Computed values

Crystal; Symmetry; Method; Density ρ [g/cm³]; Energy above the convex hull of competing phases [meV/atom]; Atomisation energy per atom [eV per atom]
BaY2TiO6; R3, no. 146; r2SCAN meta-GGA; 5.51; 49; 6.79